First-principles data

Compound  Space group  Case  Method  Remark  Atomic spin population (Voronoi partitioning) [electrons]
monoclinic hafnium dioxide  P2$_{1}$/c  complex of a Ti-on-Hf substitution and interstitial N, charge +2, spin 1/2, about C1 symmetry, nucleus: Hf with 7 O at 2.03 to 2.43 Å, 3.23 Å from the atom with the most spin  DD-PBE0 on HSE06 geometries  -  0.008
4H-carborundum  -  complex of a Ga-on-Si substitution and interstitial F, 4H polytype, charge -1, spin 1/2, on the hexagonal site of Si, about C1 symmetry, nucleus: Si with 4 C at 1.83 to 1.89 Å, 1.83 Å from the atom with the most spin, mean of 2 alike  PBEsol on HSE06 geometries  this charge is never the stable one  0.015